Calculated properties

formula	case	method	remark	segregation energy from the fifth to the second atomic layer (negative if favourable) [eV]	ΔE_seg from the 5th to the 3rd atomic layer (negative favours segregation) [eV]	5th-to-4th-layer segregation energy (negative if favourable) [eV]	segregation energy from the fifth atomic layer to the top atomic layer, with that site's H gone to the gas as ½ H2 (negative if favourable) [eV]
H-covered diamond (110) surface	neutral As atom on C's site, A = 1.07 nm² per surface cell	r2SCAN+rVV10	this method missed its lab check; a carrier lies partly on the slab's underside; its electronic state is in doubt	-0.99	-0.26	-0.05	-5.47